{"formula": "Zn3AuSr4", "sg": "#25", "case": "-1% (001) biaxial strain", "xc": "vdW-DF-C09", "average DOS within approximately ±0.2 eV of the Fermi level [states/eV per atom]": 0.729, "energy difference ΔE with respect to the unstrained lattice [meV/atom]": 0.983, "average in-plane stress (tensile positive) [GPa]": -0.608}
{"formula": "W", "case": "-1.5% strain along [110], no Poisson relaxation", "xc": "DFT-LDA", "average DOS within approximately ±0.2 eV of the Fermi level [states/eV per atom]": 0.464, "average band velocity magnitude at EF [10⁵ m/s]": 8.440, "energy difference ΔE with respect to the unstrained lattice [meV/atom]": 6.259, "uniaxial tensile stress (negative in compression) [GPa]": -8.516}
{"formula": "AuS", "sg": "P63/mmc", "xc": "PBEsol+D3(BJ)", "average DOS within approximately ±0.2 eV of the Fermi level [states/eV per atom]": 0.639, "average band velocity magnitude at EF [10⁵ m/s]": 5.160, "energy difference ΔE with respect to the P21/c phase [meV/atom]": 257.9}
{"formula": "AgCoTi", "sg": "#107", "case": "7.5 GPa", "xc": "LDA (VWN)", "average DOS within approximately ±0.2 eV of the Fermi level [states/eV per atom]": 0.619, "average band velocity magnitude at EF [10⁵ m/s]": 2.646}
{"formula": "MoVPtSe6", "sg": "#8", "xc": "OFR2", "average DOS within approximately ±0.2 eV of the Fermi level [states/eV per atom]": 0.312}
{"formula": "GaCu2AuS4", "sg": "#121", "xc": "GGA-PBEsol", "average DOS within approximately ±0.2 eV of the Fermi level [states/eV per atom]": 0.631}
{"formula": "NiS2", "sg": "#58", "xc": "mBEEF", "average DOS within approximately ±0.2 eV of the Fermi level [states/eV per atom]": 0.786}
{"formula": "HfZr5GaSb2", "sg": "Amm2", "xc": "AM05", "average DOS within approximately ±0.2 eV of the Fermi level [states/eV per atom]": 0.359}
{"formula": "USbSe", "sg": "P4/nmm", "xc": "LDA (VWN)", "average DOS within approximately ±0.2 eV of the Fermi level [states/eV per atom]": 2.281, "spin polarisation in the vicinity of the Fermi level [%]": 84.19, "maximum site-projected spin moment [μB]": 2.233, "expt.": "ordered moment = 1.5 μB (ZrSiS type, for U)"}
{"formula": "AgCaTe2", "sg": "#123", "xc": "r2SCAN-L", "average DOS within approximately ±0.2 eV of the Fermi level [states/eV per atom]": 0.527, "average band velocity magnitude at EF [10⁵ m/s]": 4.842}
{"formula": "LiPdSr2As2", "sg": "#187", "xc": "HSE", "average DOS within approximately ±0.2 eV of the Fermi level [states/eV per atom]": 0.188}
{"formula": "Mo4Ta3", "sg": "#139", "xc": "DFT-LDA", "average DOS within approximately ±0.2 eV of the Fermi level [states/eV per atom]": 0.524}
{"formula": "Ta2TiZr3Ge4", "sg": "#38", "xc": "TM", "average DOS within approximately ±0.2 eV of the Fermi level [states/eV per atom]": 0.444}
{"formula": "V3Co2", "sg": "P4/mmm", "case": "on the lattice of V3Ru2", "xc": "r²SCAN", "average DOS within approximately ±0.2 eV of the Fermi level [states/eV per atom]": 0.706, "spin polarisation in the vicinity of the Fermi level [%]": 44.44, "maximum site-projected spin moment [μB]": 1.586}
{"formula": "Al2FeMn4O", "sg": "#164", "xc": "PBEsol+SOC", "average DOS within approximately ±0.2 eV of the Fermi level [states/eV per atom]": 0.986, "maximum site-projected spin moment [μB]": 2.336, "highest atom-resolved orbital moment mL in absolute value [μB]": 0.029}
{"formula": "SnHf2S4Te2", "sg": "#156", "case": "-2.4% (0001) biaxial strain", "xc": "rev-vdW-DF2", "average DOS within approximately ±0.2 eV of the Fermi level [states/eV per atom]": 0.388, "energy difference ΔE with respect to the unstrained lattice [meV/atom]": 10.36, "average in-plane stress (tensile positive) [GPa]": -2.206}